r²SCAN+SOC predicts that holes in SrCaZr2O6 [Cmmm] has an absolute Seebeck coefficient S(T = 600 K) at doping level N = 1e+18 cm⁻³ of 785 uV/K, an absolute Seebeck coefficient S(T = 600 K) at doping level N = 1e+19 cm⁻³ of 587 uV/K, an absolute Seebeck coefficient S(T = 600 K) at doping level N = 1e+20 cm⁻³ of 391 uV/K and an absolute Seebeck coefficient S(T = 600 K) at doping level N = 1e+21 cm⁻³ of 214 uV/K. HSE06+SOC gives hole transport in Zr$_{2}$Ni$_{2}$GaSb [I$\bar{4}$2d, No. 122] an absolute Seebeck coefficient S(T = 600 K) at doping level N = 1e+18 cm⁻³ of 589 uV/K, an absolute Seebeck coefficient S(T = 600 K) at doping level N = 1e+19 cm⁻³ of 536 uV/K, an absolute Seebeck coefficient S(T = 600 K) at doping level N = 1e+20 cm⁻³ of 340 uV/K and an absolute Seebeck coefficient S(T = 600 K) at doping level N = 1e+21 cm⁻³ of 155 uV/K.